{"formula": "LaEuBr4", "sg": "C2/c, no. 15", "xc": "r2SCAN+rVV10", "electrons per atom (filled shells, La 5d)": 1.8, "band centre from the Fermi level (filled shells, La 5d) [eV]": -4.01, "electrons per atom (filled shells, La 4f)": 0.2, "band centre from the Fermi level (filled shells, La 4f) [eV]": -3.08, "electrons per atom (filled shells, Eu 5d)": 0.9, "band centre from the Fermi level (filled shells, Eu 5d) [eV]": -6.27}
{"formula": "C10H9ClN4S", "sg": "P-1, no. 2", "xc": "r2SCAN+rVV10", "electron density of states mass [m_e]": 7.6, "effective density of conduction states at 300 K [per cm³]": 5.2e+20, "distance to the next conduction band [eV]": 0.13, "hole mass [m_e]": 4.1, "hole density of states mass [m_e]": 3.6, "effective density of valence states at 300 K [per cm³]": 1.7e+20}
{"formula": "Nb4Sn2CN", "sg": "P-3m1, no. 164", "xc": "r2SCAN meta-GGA", "states at the Fermi level per eV per atom of its element (Nb 4d)": 0.64, "states at the Fermi level per eV per atom of its element (Sn 5s)": 0.034, "states at the Fermi level per eV per atom of its element (Sn 5p)": 0.20, "states at the Fermi level per eV per atom of its element (C 2p)": 0.079, "states at the Fermi level per eV per atom of its element (N 2p)": 0.14}
{"formula": "PbGaF5", "sg": "I4/m, no. 87", "xc": "r2SCAN meta-GGA", "electrons per atom (filled shells, Ga 4p)": 0.6, "band centre from the valence band top (filled shells, Ga 4p) [eV]": -3.81, "electrons per atom (filled shells, F 2p)": 5.6, "band centre from the valence band top (filled shells, F 2p) [eV]": -2.26}
{"formula": "Ag4ZnGa4", "sg": "I4/mmm, no. 139", "xc": "r2SCAN meta-GGA", "width of hyperbolic range [eV]": 0.00, "mean interband ε2 from 800 to 2500 nm": 78}
{"formula": "HfMnAs2", "sg": "P-3m1, no. 164", "xc": "r2SCAN meta-GGA", "log moment slope with log volume": 0.56, "hydrostatic bulk modulus [GPa]": 91.0}
{"formula": "YNi5Ge2", "sg": "Immm, no. 71", "xc": "r2SCAN meta-GGA", "nearest neighbours (Ni–Ge) [Å]": 2.29, "nearest neighbours (Y–Ge) [Å]": 2.93}
{"formula": "V2Pd8Au", "sg": "C2/m", "xc": "r2SCAN meta-GGA", "shear modulus [GPa]": 63.4, "Young's modulus [GPa]": 170, "Poisson ratio": 0.34, "density [g/cm³]": 11.6, "hydrostatic bulk modulus [GPa]": 176, "universal anisotropy index": 0.89}